formula & space group & case & method & remark & result & observed \\
\hline
tetragonal AuPd₂V & P4/mmm & - & PBEsol+DMFT & - & maximum long-time d-shell magnetic moment in the paramagnetic phase 0.836 Bohr magnetons; maximum equal-time d-shell moment 2.126 Bohr magnetons; quasiparticle mass enhancement 1.544 & - \\
monoclinic Si₂Te₃S & C2 & - & PET-MAD-S 1.6 (machine-learned potential) & - & formation enthalpy -0.2 eV atom⁻¹ & - \\
AgCuZnSiSe4 & I-4 & +1% biaxial strain in the (100) plane & HSE12 & - & average volume per atom 23 A^3/atom & - \\
trigonal AuAl & P3̄m1 & superlattice, 2/2 stacking & DFT-PBEsol & - & calculated band gap 0.0 eV & AuAl (monoclinic B31, P21/m): band gap 0 eV (metallic, no gap) \\
tetragonal YLa₂Ag & P4/mmm & - & DFT-HSE06 & - & formation enthalpy 0.0 eV atom⁻¹ & - \\
monoclinic silicon & C2/m & +4.5% biaxial strain in (001), no Poisson relaxation & spline MEAM (force field) & - & strain energy Es 50.81 meV/atom; avg. in-plane stress (+ = tension) 8.079 GPa & - \\
MgLi2SnTe4 & I-4 & - & DFT-HSE06 & without LO-TO splitting & highest optical phonon frequency at Γ 315 cm⁻¹ & - \\
Al3BN4 & P-43m & +0.5% biaxial strain in the (110) plane & DD-RSH-CAM & - & calculated band gap 5.5 eV & - \\
hexagonal Cd₃BAsO₃ & P6₃/mmc & - & r²SCAN50 & - & calculated minimum direct band gap 1.772 eV & - \\
orthorhombic rubidium hydrosulfide & Cmcm & (001) plane strained biaxially by +2% & DFT-PBEsol & - & calculated band gap 2.9 eV & - \\
orthorhombic V₂NbC & Cmcm & - & HISS+SOC & - & DOS within ~0.2 eV of EF 0.259 states/eV per atom & - \\
phi-In₂Ag & I4/mcm & under an applied pressure of 2 GPa & PET-MAD-S 1.6 (machine-learned potential) & without LO-TO splitting & highest optical phonon frequency at Γ 181 cm⁻¹ & - \\
orthorhombic Cd₄BeSe₃Te₂ & Imm2 & under an applied pressure of 2 GPa & DFT-PBEsol & - & average volume per atom 27 A^3/atom & - \\
SrGa2O4 & Fd-3m & - & DFT-PBEsol & - & C44 59.64 GPa; Poisson's ratio (Voigt–Reuss–Hill average) 0.413 & - \\
rhombohedral Si₄GeSn₃ & R3m & (0001) plane strained biaxially by -2% & DFT-PBEsol & - & lowest optical-branch frequency at the BZ center (negative for an imaginary mode) 28.52 cm⁻¹ & - \\
monoclinic CaSr₃Se₈ & P2 & uniaxial strain ε = +0.8% along [001] & PET-MAD-S 1.6+D3(BJ) (machine-learned potential) & - & lowest optical-branch frequency at the BZ center (negative for an imaginary mode) 51.60 cm⁻¹ & - \\